Compound  Symmetry  Case  Theory  Remark  Result
gas-phase dissociative ionization e⁻ + HfCp(OH)3 → HfCp(OH)2 + OH⁺ + 2 e⁻  -  -  B2GP-PLYP-D3(BJ)//ωB97X-D3(BJ)  not checked against measurements  Eth (thermochemical, 0 K) 18.31 eV
alpha-MoSi2  I4/mmm  Y on Mo's site  r²SCAN  not checked against measurements  trace of the relaxation volume tensor 14.4 Å^3; formation energy sensitivity to equibiaxial tensile strain in the (001) plane, ∂E_form/∂ε -254 meV/%; strain derivative of the defect formation energy under uniaxial tension along [100] -97 meV/%
(-111) face of β-ZrF4  -  ligand transfer F* + Hacac → acac* + HF, which hands acac to a top Zr atom (originally bonded to 6 F), 1.80 nm^2 surface supercell  RPBE//r²SCAN+rVV10  r2SCAN+rVV10 missed its lab check on barriers; a higher saddle may lie on the way; the barrier may be largely the molecule's release from another site  activation energy from the adsorbed state 1.07 eV; transition-state energy relative to the separated reactants 0.95 eV; reverse activation energy from the adsorbed products 0.09 eV; maximum energy climb along the path through desorption, from any state to a later one 1.07 eV
otherwise clean Si(001)-2×1, with its top layer of Ge  -  reaction CH(CH3)2* → H* + C3H6(g) (β-hydride elimination; the group's β H atom goes to a surface Ge atom that is two bonds from its site) at the two atoms of one dimer (Ge-CH(CH3)2 and Ge-H), slab area 2.36 nm² per cell  r²SCAN+rVV10  -  zero-point correction to the activation barrier -0.18 eV